Computed values

CPb3 (P3m1)
functional: DFT-PBEsol
mass per unit volume: 10.08 g cm⁻³
nearest-neighbor distance averaged over all atoms: 2.517 Å
lattice parameter along the a axis: 3.622 Å
c-axis length: 27.56 Å
average Pb-site bond length (first coordination sphere): 2.799 Å

spinel MgO4V2 (Fd-3m), +2% biaxial strain in the (001) plane
functional: DFT (r2SCAN)
remark: not the ground state
mass per unit volume: 4.278 g cm⁻³
nearest-neighbor distance averaged over all atoms: 1.975 Å
shortest Mg–neighbor distance in the first coordination shell: 1.963 Å
maximum first-shell bond length around magnesium: 1.963 Å
perpendicular strain ε_⊥ along the (001) normal: -3.928 %
observed: unstrained MgO4V2 (spinel, Fd-3m): density 4.246 g/cm³ (X-ray density)

K2Au2ICl3 (Cm)
functional: DFT-PBEsol
mass per unit volume: 3.986 g cm⁻³
nearest-neighbor distance averaged over all atoms: 2.510 Å
lattice parameter along the a axis: 13.64 Å
unit cell dimension b: 5.370 Å
c-axis length: 8.051 Å
conventional unit cell angle β: 94.64 degrees

YTi3 (Cmcm)
functional: DFT (r2SCAN)
mass per unit volume: 4.722 g cm⁻³
nearest-neighbor distance averaged over all atoms: 2.951 Å
lattice parameter along the a axis: 6.295 Å
unit cell dimension b: 10.76 Å
c-axis length: 4.828 Å
mean Y-site bond distance (CN = 12): 3.101 Å